## V4Pd5Pt3 (space group C2)
PET-OMat-S (machine-learned potential) results
lowest optical phonon at the zone centre (negative if imaginary): 86.55 cm⁻¹

## Au4Cu3 (space group I4/mmm)
EAM (force field) results
remark: doubtful: it relaxed to a cell whose proportions differ from the given one's by over 8%
lowest optical phonon at the zone centre (negative if imaginary): 45.87 cm⁻¹

## Mn15Co (space group Cmmm)
SevenNet-0 (machine-learned potential) results
remark: doubtful
lowest optical phonon at the zone centre (negative if imaginary): 36.42 cm⁻¹

## Ca2HfO4 (space group I4/mmm)
DFT-PBEsol results
lowest optical phonon at the zone centre (negative if imaginary): -132.6 cm⁻¹

## L12 PtCo3, cell parameters taken from PtCu3
DFT-PBEsol results
lowest optical phonon at the zone centre (negative if imaginary): 91.15 cm⁻¹

## Ca2LaYMg4Si4 (space group C2/m)
MACE-MPA-0 (machine-learned potential) results
lowest optical phonon at the zone centre (negative if imaginary): 33.52 cm⁻¹

## Rb3NbO4 (space group I-42m)
SevenNet-l3i5+D3(BJ) (machine-learned potential) results
lowest optical phonon at the zone centre (negative if imaginary): 43.69 cm⁻¹

## SrTaBiO6 (space group P312)
MACE-MPA-0 (machine-learned potential) results
lowest optical phonon at the zone centre (negative if imaginary): 57.42 cm⁻¹

## Mg3Zn3S4Se2 (space group P3m1)
PET-MAD-S 1.6 (machine-learned potential) results
lowest optical phonon at the zone centre (negative if imaginary): 32.12 cm⁻¹

## LiYbSe2 (space group R-3m)
BEEF-vdW results
lowest optical phonon at the zone centre (negative if imaginary): -134.4 cm⁻¹

## C18H10Cl2N2O4 (space group P2_1/c)
optPBE-vdW results
lowest optical phonon at the zone centre (negative if imaginary): 20.31 cm⁻¹

## Mo2Ir3Ni3 (space group P-6m2)
PET-OMat-S (machine-learned potential) results
lowest optical phonon at the zone centre (negative if imaginary): 90.80 cm⁻¹